formula & space group & case & method & remark & result \\
\hline
SrBe3O4 & P-62c & C on O's site, site 2d at 2/3 1/3 0.25 & r2SCAN with HSE06 band edges & further charges may be stable & transition level above valence band (+1/0) 2.13 eV; transition level below conduction band (+1/0) 3.59 eV; transition level above valence band (0/-1) 3.93 eV; transition level below conduction band (0/-1) 1.80 eV; transition level above valence band (-1/-2) 4.98 eV; transition level below conduction band (-1/-2) 0.75 eV \\
CuAu-ordered InAlAs₂ & - & neutral Al vacancy (VAl), Al-rich & r2SCAN+rVV10 & - & formation energy 4.50 eV \\